DFT results

1. KZn(HPO4)(H2PO4)·H2O in P-1: r²SCAN K 3p electron count per atom (filled states) 6.0, occupied K 3p band centre relative to the VBM -11.11 eV, Zn 3d electron count per atom (filled states) 9.9, occupied Zn 3d band centre relative to the VBM -3.77 eV, H 1s electron count per atom (filled states) 0.4, occupied H 1s band centre relative to the VBM -7.05 eV
2. Zr3Au4Ge2 (zirconium gold germanide) in P-62m, No. 189: r²SCAN Ge 4p electron count per atom (filled states) 3.2, normalized first moment of the occupied Ge 4p projected density of states about E_F -3.81 eV
3. Mo3Zn3N (molybdenum zinc nitride) in Fd-3m, No. 227: r²SCAN Mo 4d electron count per atom (filled states) 5.3, normalized first moment of the occupied Mo 4d projected density of states about E_F -2.93 eV, Zn 3d electron count per atom (filled states) 9.9, normalized first moment of the occupied Zn 3d projected density of states about E_F -7.97 eV, N 2p electron count per atom (filled states) 4.0, normalized first moment of the occupied N 2p projected density of states about E_F -6.64 eV
4. Sc2Ir5Ge in Pbam: r²SCAN Ge 4p electron count per atom (filled states) 2.9, normalized first moment of the occupied Ge 4p projected density of states about E_F -4.37 eV
5. Tl2CeAg2Se4 (thallium cerium silver selenide) in C2/m, No. 12: r2SCAN+rVV10 Ce 4f electron count per atom (filled states) 1.1, occupied Ce 4f band centre relative to the VBM -0.90 eV, Se 4p electron count per atom (filled states) 4.5, occupied Se 4p band centre relative to the VBM -2.19 eV
6. calcium cyanamide in R-3m, No. 166: r²SCAN C 2p electron count per atom (filled states) 1.9, occupied C 2p band centre relative to the VBM -4.67 eV, N 2p electron count per atom (filled states) 4.2, occupied N 2p band centre relative to the VBM -3.04 eV
7. C19H15BINO2 in P-1, No. 2: r2SCAN+rVV10 O 2p electron count per atom (filled states) 4.9, occupied O 2p band centre relative to the VBM -4.30 eV, N 2p electron count per atom (filled states) 3.6, occupied N 2p band centre relative to the VBM -4.02 eV, I 5p electron count per atom (filled states) 4.9, occupied I 5p band centre relative to the VBM -1.86 eV
8. CaFeGe2O6 in P21/c: r2SCAN+U Fe 3d electron count per atom (filled states) 6.2, occupied Fe 3d band centre relative to the VBM -3.26 eV, Ge 4s electron count per atom (filled states) 0.6, occupied Ge 4s band centre relative to the VBM -9.17 eV, Ge 4p electron count per atom (filled states) 1.0, occupied Ge 4p band centre relative to the VBM -6.17 eV
9. OsGa3 in P42/mnm: r²SCAN Os 5d electron count per atom (filled states) 7.2, occupied Os 5d band centre relative to the VBM -2.56 eV, Ga 4s electron count per atom (filled states) 1.1, occupied Ga 4s band centre relative to the VBM -6.02 eV, Ga 4p electron count per atom (filled states) 1.9, occupied Ga 4p band centre relative to the VBM -3.45 eV
10. AuSi (gold silicide) in C2/m, No. 12: r²SCAN Au 5d electron count per atom (filled states) 9.6, normalized first moment of the occupied Au 5d projected density of states about E_F -5.48 eV, Si 3p electron count per atom (filled states) 2.9, normalized first moment of the occupied Si 3p projected density of states about E_F -4.61 eV
11. C15H8ClFO2 in P-1, No. 2: r2SCAN+rVV10 Cl 3p electron count per atom (filled states) 5.1, occupied Cl 3p band centre relative to the VBM -3.33 eV, F 2p electron count per atom (filled states) 5.3, occupied F 2p band centre relative to the VBM -5.96 eV
12. Ba2CeAg5S6 in C2/m: r²SCAN Ag 4d electron count per atom (filled states) 9.8, occupied Ag 4d band centre relative to the VBM -4.47 eV, Ba 5p electron count per atom (filled states) 6.0, occupied Ba 5p band centre relative to the VBM -13.64 eV, Ce 5d electron count per atom (filled states) 1.8, Ce 4f electron count per atom (filled states) 1.3
13. La2MgAg3Zn4 intermetallic in P-4m2, No. 115: r²SCAN Zn 3d electron count per atom (filled states) 10, normalized first moment of the occupied Zn 3d projected density of states about E_F -7.40 eV
14. Fe2Se3S in Pm, No. 6: r²SCAN Fe 3d electron count per atom (filled states) 6.9, occupied Fe 3d band centre relative to the VBM -1.45 eV, Se 4p electron count per atom (filled states) 4.2, occupied Se 4p band centre relative to the VBM -4.30 eV, S 3p electron count per atom (filled states) 4.4, occupied S 3p band centre relative to the VBM -4.44 eV
15. BaYVO4 (barium yttrium vanadium oxide) in Pnma, No. 62: r2SCAN+U O 2p electron count per atom (filled states) 5.0, occupied O 2p band centre relative to the VBM -3.90 eV
16. BaY3F11 (barium yttrium fluoride) in Pmma, No. 51: r²SCAN Ba 5p electron count per atom (filled states) 5.9, occupied Ba 5p band centre relative to the VBM -8.65 eV, Y 4d electron count per atom (filled states) 0.9, occupied Y 4d band centre relative to the VBM -2.77 eV, F 2p electron count per atom (filled states) 5.6, occupied F 2p band centre relative to the VBM -2.04 eV
17. Cs4BeSb2 (cesium beryllium antimonide) in R-3m, No. 166: r2SCAN+rVV10 Cs 5p electron count per atom (filled states) 6.0, occupied Cs 5p band centre relative to the VBM -9.49 eV, Sb 5s electron count per atom (filled states) 1.6, occupied Sb 5s band centre relative to the VBM -7.71 eV, Sb 5p electron count per atom (filled states) 4.4, occupied Sb 5p band centre relative to the VBM -0.75 eV
18. BaAu2AsSe4 in I222: r2SCAN+rVV10 Ba 5p electron count per atom (filled states) 6.0, normalized first moment of the occupied Ba 5p projected density of states about E_F -13.56 eV, Au 5d electron count per atom (filled states) 9.6, normalized first moment of the occupied Au 5d projected density of states about E_F -3.80 eV, As 4s electron count per atom (filled states) 1.8, normalized first moment of the occupied As 4s projected density of states about E_F -11.63 eV
19. Ca2LuNbO6 in P21/c: r²SCAN Lu 5d electron count per atom (filled states) 1.3, occupied Lu 5d band centre relative to the VBM -2.50 eV, Lu 4f electron count per atom (filled states) 14, occupied Lu 4f band centre relative to the VBM -1.26 eV, Nb 4d electron count per atom (filled states) 2.5, occupied Nb 4d band centre relative to the VBM -3.45 eV
20. HgNp(PO4)2 in C2/m, No. 12: r2SCAN+U Hg 5d electron count per atom (filled states) 9.8, occupied Hg 5d band centre relative to the VBM -5.70 eV, Np 6d electron count per atom (filled states) 1.4, occupied Np 6d band centre relative to the VBM -4.66 eV, Np 5f electron count per atom (filled states) 3.7, occupied Np 5f band centre relative to the VBM -0.92 eV
21. Cu6As (copper arsenide) in R-3m, No. 166: r²SCAN Cu 3d electron count per atom (filled states) 9.8, normalized first moment of the occupied Cu 3d projected density of states about E_F -3.16 eV, As 4s electron count per atom (filled states) 1.8, normalized first moment of the occupied As 4s projected density of states about E_F -11.77 eV, As 4p electron count per atom (filled states) 4.1, normalized first moment of the occupied As 4p projected density of states about E_F -4.81 eV
22. Sc2Pd8Te in P4/mmm: r²SCAN Te 5p electron count per atom (filled states) 4.0, normalized first moment of the occupied Te 5p projected density of states about E_F -4.99 eV
23. Sc5Sb2Te2 in Cmce, No. 64: r²SCAN Sc 3d electron count per atom (filled states) 2.0, normalized first moment of the occupied Sc 3d projected density of states about E_F -2.03 eV, Sb 5s electron count per atom (filled states) 1.5, normalized first moment of the occupied Sb 5s projected density of states about E_F -10.34 eV, Sb 5p electron count per atom (filled states) 3.9, normalized first moment of the occupied Sb 5p projected density of states about E_F -3.60 eV
24. Li4MnHfO6 (lithium manganese hafnium oxide) in C2, No. 5: r2SCAN+U Mn 3d electron count per atom (filled states) 4.8, occupied Mn 3d band centre relative to the VBM -3.40 eV, Hf 5d electron count per atom (filled states) 1.8, occupied Hf 5d band centre relative to the VBM -3.03 eV, O 2p electron count per atom (filled states) 5.1, occupied O 2p band centre relative to the VBM -1.96 eV